DFT results

r2SCAN run on cubic CdNi4Sc in F-43m, +2% strain applied along the [001] axis finished: density = 8.181 g/cm³, mean distance to the nearest neighbour = 2.527 Å, shortest distance from Ni to its first shell of neighbours = 2.384 Å, longest distance from Ni to its first shell of neighbours = 2.435 Å, mean transverse strain = -0.624 %